Simulation summary

r²SCAN+U run on AgV(SO4)2 [C2/m] finished: volume magnetization μ0M = 0.15 T
r²SCAN run on K3PdHS2O6Cl2 [Cmc21] finished: number of 3p electrons per potassium atom in filled states = 6.0, VBM-referenced center of mass of the occupied K 3p partial DOS = -11.76 eV, number of 4d electrons per palladium atom in filled states = 9.0, VBM-referenced center of mass of the occupied Pd 4d partial DOS = -1.77 eV, number of 1s electrons per hydrogen atom in filled states = 0.4, VBM-referenced center of mass of the occupied H 1s partial DOS = -9.00 eV
r²SCAN run on La₅Ge₅Si₂ [C2/m, #12] finished: number of 4p electrons per germanium atom in filled states = 2.8, normalized first moment of the occupied Ge 4p projected density of states about EF = -2.38 eV, number of 3p electrons per silicon atom in filled states = 2.7, normalized first moment of the occupied Si 3p projected density of states about EF = -3.44 eV
r²SCAN run on CuFeIO₆ [Pc, #7] finished: atomic volume = 10.8 Å³/atom
r²SCAN+rVV10 run on xenon fluoride nitrate [P2₁/c, #14] finished: elastic modulus c11 = 29.9 GPa, elastic modulus c12 = 12.1 GPa, elastic modulus c13 = 8.6 GPa, elastic modulus c22 = 24.5 GPa, elastic modulus c23 = 10.9 GPa, elastic modulus c33 = 28.8 GPa
r²SCAN run on LiTlMoO₄ [Cm, #8] finished: hole eff. mass (b direction) = 1.4 m_0, m* of holes at 8° from the normal to (001) = 1.8 m_0, hole mass 8° off the a-axis = 5.7 m_0
r²SCAN+U run on Sr₂NbMoO₆ [P2₁/c, #14] finished: atomic volume = 13.1 Å³/atom
r²SCAN run on TiNbC [R-3m, #166] finished: Drude plasma energy ħΩ_p = 3.46 eV, r.m.s. Fermi speed = 3.50 ×10⁵ m/s, interconnect figure of merit ρλ = 15.2 ×10⁻¹⁶ Ω m², lowest free-carrier plasma energy = 2.86 eV, largest principal plasma frequency = 3.73 eV, ρλ product along the best axis = 13.2 ×10⁻¹⁶ Ω m²
r²SCAN run on La₅InAl₅ [P-6m2, #187] finished: density of states at the Fermi level = 0.68 per eV per atom
r²SCAN run on Hf₅AgSn₃ [P6₃/mcm, #193] finished: imaginary part of the interband dielectric function at 3 eV = 12, imaginary part of the interband dielectric function at 5 eV = 12
r²SCAN run on Ti₄Co₇Ge₆ [Im-3m, #229] finished: imaginary part of the interband dielectric function at 3 eV = 21, imaginary part of the interband dielectric function at 5 eV = 9.5
r²SCAN run on Ti₈CrBi₂ [Immm, #71] finished: formation enthalpy = -0.05 eV/atom